First-principles data

Task: estimate the PBE0-D3(BJ)//ωB97X-D3(BJ) result for gaseous Si(OH)(OtBu)2 (name: bis(tert-butoxo)(hydroxo)silicon) (remark: not checked against measurements).
Answer: vertical ionization energy 7.26 eV, adiabatic ionization energy 5.79 eV, vertical electron affinity 0.27 eV, adiabatic electron affinity 1.18 eV and anion vertical detachment energy 2.04 eV

Q: What does r2SCAN+rVV10//rev-vdW-DF2 give for NH3(ads) → NH2(ads) + H(ads) on Mo(110) at a N(CH3)2 precoverage of 4.5 nm⁻² (surface cell area 1.12 nm²) (remark: the same calculation in rev-vdW-DF2 missed its lab check on clean surfaces' barriers; the barrier may be too high, as the path starts above the reactants' lowest state; the layer rearranges into a higher form than its reference, and a lower one may exist; any barrier to entering the layer is left out)?
A: The energy of the transition state relative to the gas-phase reactant is 0.12 eV.

Q: What does optB88-vdW//r2SCAN+rVV10 give for the reaction MoCl5 → MoCl4* + Cl* at a full inhibitor layer of acetylacetone (enol) (bound by Hacac → C5H7O2* + ½ H2; 2.5 per nm²) on bare Ru(0001) (1.57 nm² cell) (remark: not checked against measurements; the inhibitors move aside, over an unknown barrier)?
A: The reaction energy (from the separated reactants to the adsorbed products) is -3.94 eV.

Task: estimate the ωB97M-V//ωB97X-D3(BJ) result for the gas-phase ion-pair formation e⁻ + Ir(hfac)(C2H4) → Ir(hfac)⁻ + C2H4⁺ + e⁻ (hfac: hexafluoroacetylacetonato) (remark: not checked against measurements; spin-contaminated).
Answer: thermochemical threshold energy at 0 K 10.95 eV